According to r²SCAN+rVV10, Cs2HgGe4 in Pmmn has a formation energy per atom of -0.20 eV per atom. According to r²SCAN, Ba2Zn(BO3)2 in R-3m has a formation energy per atom of -2.72 eV per atom. According to r²SCAN, SrOs2Sb2 in I4/mmm (spin-unpolarized) has a formation energy per atom of -0.10 eV per atom. According to r²SCAN, BaMn2Ge2 in I4/mmm has a formation energy per atom of -0.49 eV per atom. At the GGA-PBE level, TiPtGa in P63/mmc shows a formation energy per atom of -0.82 eV per atom. According to r²SCAN+rVV10, V2MoO6F4 in P21 has a formation energy per atom of -2.55 eV per atom. According to r²SCAN+U, NiPdPt2O6 in Pbam has a formation energy per atom of -0.84 eV per atom. At the r²SCAN level, Ba3MgPa2O9 in Cm shows a formation energy per atom of -3.48 eV per atom.